Simulation summary

With r2SCAN, we obtain for orthorhombic ZrNiAs (#62) a density of 8.13 g/cm³, an energy above competing phases of 2 meV/atom, a cohesive energy of 5.36 eV/atom and a states at Fermi level of 0.45 per eV per atom.
With PBEsol, we obtain for cubic ScPt<sub>2</sub>Al (#225) a volume of 16 Å³/atom.
Calculations on rhombohedral CaTa<sub>2</sub>N<sub>2</sub> (#166) with r2SCAN yield a shear modulus of 153 GPa and a Young's modulus of 372 GPa.
With r2SCAN, we obtain for monoclinic K<sub>2</sub>Zn<sub>2</sub>ZrS<sub>5</sub> (#12) a volume of 24 Å³/atom.
With r2SCAN, we obtain for orthorhombic Ra<sub>3</sub>GaN<sub>3</sub> (#64) a net magnetic moment of 0.0 μB/atom.
With r2SCAN, we obtain for monoclinic RbKPdTeO<sub>5</sub> (#11) a formation energy of -1.3 eV/atom.
Calculations on the (0001) surface of ScMg2Rh3 (P-3m1) with r2SCAN yield a surface energy of 2.0 J/m2.
With r2SCAN, we obtain for BaSr3Ge2 (P21/m) a formation energy of -0.7 eV/atom.
With r2SCAN, we obtain for the (130) surface plane of orthorhombic ZrGeSi (#63) a surface energy of 1.4 J/m2.
With r2SCAN+U, we obtain for monoclinic Sr<sub>2</sub>V<sub>3</sub>O<sub>9</sub> (#9) a formation energy of -2.8 eV/atom.
With r2SCAN+rVV10, we obtain for the (11-20) surface of Tl8TiO6 (R-3) (remark: perhaps lowered by a distortion) a surface energy of 0.3 J/m2.
With PBEsol, we obtain for the (001) surface plane of tetragonal Cr<sub>5</sub>B<sub>4</sub> (#131) (no spin) a surface energy of 4.0 J/m2.